Calculated properties

PET-OMat-S (machine-learned potential) gives LiAlS2 (P3m1, No. 156) (remark: without LO-TO splitting) an ω_max(Γ) of 554 cm-1.
GFN1-xTB (tight binding) predicts that B4P2AsSb (Pmm2, No. 25) (-1% uniaxial strain parallel to [001]) (remark: without LO-TO splitting) has an ω_max(Γ) of 749 cm-1.
PBEsol predicts that ScGaGeSiO7 (P1, No. 1) (-3% isotropic strain within the (001) plane) (remark: without LO-TO splitting) has an ω_max(Γ) of 1036 cm-1.
PBE+D3(BJ) gives Al2PAs (R3m, No. 160) (remark: without LO-TO splitting) an ω_max(Γ) of 429 cm-1.